DFT results

bare Mo(110), reaction [C6H5N]H* + MoO2Cl2 → [C6H5N]MoO2Cl* + HCl at a full inhibitor layer of aniline (bound by aniline → C6H6N* + ½ H2; 2.6 per nm²), 1.54 nm² cell, gas at 10 Pa | transition-state theory on rev-vdW-DF2//r2SCAN+rVV10 (remark: not checked against measurements; the adsorbed precursor is ionized, so this holds only at about one per cell; with estimated vibrations) | log10 of the net rate per site in s⁻¹, ignoring competing reactions (250 °C) -7.8 | log10 of the net rate per site in s⁻¹, ignoring competing reactions (400 °C) -6.3 | log10 of the net rate per site in s⁻¹, ignoring competing reactions (550 °C) -5.3
Ce-substituted Pbca HfO2 (antipolar orthorhombic), Ce/(all cations) = 18.8%, fully relaxed, single Hf26Ce6O64 SQS | r2SCAN+rVV10 | mean Bader charge of Ce 2.41 e | mean Bader charge of Hf 2.73 e | mean Bader charge of O -1.33 e
fragmentation of surface-bound Ru(CH3NC(CH3)NCH2) into adsorbed atomic ruthenium and adsorbed CH3NC(CH3)NCH2 on the aluminum-terminated RuAl(100) facet | harmonic transition-state theory on rev-vdW-DF2 (remark: this method missed its lab check on barriers) | log10 of the forward rate constant in s⁻¹ (200 °C) -1.2 | log10 of the forward rate constant in s⁻¹ (300 °C) 1.4 | log10 of the forward rate constant in s⁻¹ (400 °C) 3.2 | log10 of the backward rate constant in s⁻¹ (300 °C, per site at unit coverages) 2.3
(CH3)3CN adlayer on Si-terminated Mo5Si3(110), simulation cell of 1.01 nm² in the surface plane | optB88-vdW//rev-vdW-DF2 (remark: not checked against measurements) | mean formation energy per adsorbate (1.0 per nm², against CH4(g), NH3(g) and H2(g)) 1.35 eV | mean formation energy per adsorbate (2.0 per nm², against CH4(g), NH3(g) and H2(g)) 1.33 eV | mean formation energy per adsorbate (3.0 per nm², against CH4(g), NH3(g) and H2(g)) 1.66 eV | mean formation energy per adsorbate (4.0 per nm², against CH4(g), NH3(g) and H2(g)) 1.89 eV
Ge, Mg on a lattice site | DD-RSH-CAM (remark: an unsure finite-size correction; spin-orbit coupling matters here, and is left out; may be too deep; a charge may not be stable; this method missed its lab check) | transition level above valence band (0/-1) 0.22 eV | transition level below conduction band (0/-1) 0.49 eV | transition level above valence band (-1/-2) 0.41 eV | transition level below conduction band (-1/-2) 0.30 eV; vs measured: Ge (Fd-3m): defect level above the valence band 35.83 meV (for Mg, neutral acceptor, ground state, derived from excitation line positions, infrared excitation spectrum), defect level above the valence band 35.85 meV (for Mg, neutral double acceptor, optical absorption and/or photoconductivity)
LaRu3Si2 (#191), r2SCAN-optimized geometry | HSE06 | mean Fermi velocity 5.24 ×10⁵ m/s
BSG oxide with a 4:15 B-to-Si atomic ratio (simulation cell Si30B8O72), reaction Si-O + H2O → Si-OH + H-O of one molecule with one Si-O bond, averaged over 3 representative bonds | PBE0-D3(BJ) on r2SCAN+rVV10 geometries (remark: barely checked against measurements; the glass is a bond-switching model; probably about 0.2 eV too low, to judge by coupled cluster on molecules; at some sites a higher saddle may lie on the way) | transition-state energy (relative to the free gas and the empty glass) 1.36 eV | activation barrier (from the molecule's lowest state beside the bond) 1.66 eV
the gas-phase reaction Sn(tBu)4 → SnH(tBu)3 + Me2C=CH2 | transition-state theory on ωB97M(2)//PBE0-D3(BJ) (remark: not checked against measurements) | log10 of the high-pressure rate constant in s⁻¹ (200 °C) -24.2 | log10 of the high-pressure rate constant in s⁻¹ (300 °C) -17.4 | log10 of the high-pressure rate constant in s⁻¹ (400 °C) -12.6
HfO2 in the tetragonal P42/nmc phase with 6.25% silicon substitution on the cation sublattice, coherent with the (001) plane of the polar phase at -3% biaxial strain, in its own most stable orientation, one SQS supercell (Hf30Si2O64) | r2SCAN+rVV10 (remark: the tetragonal cell is distorted, and is tetragonal only on average) | effective coordination number of Si 4.0 | mean bond length of Si 1.657 Å | effective coordination number of Hf 6.4 | mean bond length of Hf 2.106 Å | effective coordination number of O 3.0 | mean bond length of O 2.051 Å
the gas-phase dissociative electron attachment e⁻ + HfCl2(NH2)2 → HfCl(NH2)2⁻ + Cl | ωB97M-V//ωB97X-D3(BJ) (remark: not checked against measurements) | thermochemical threshold energy at 0 K 4.86 eV
Ti_Nb in Nb(110) (site depth 4.6 Å) | RPBE on rescaled rev-vdW-DF2 geometries (remark: the same calculation in rev-vdW-DF2 missed its lab check on pure metals) | substitution energy (Ti taken from solid Ti, Nb returned to solid Nb) 0.07 eV
freestanding HfO2 membrane with (001) faces and 6 cation layers, derived from the polar oIII polymorph (Pca2_1), polar axis [001], substitutions of 2 F for one O, 2 per side per 26 Å², surfaces named by the polarization before relaxation | LDA on r2SCAN+rVV10 geometries (remark: not checked against measurements; the film left that phase as it relaxed, and what it became depends on the search; rough, as the bare film leaves this phase) | energy change from the bare film (per O replaced by 2 F, taking up HF and giving off H2O, negative if favorable) -2.783 eV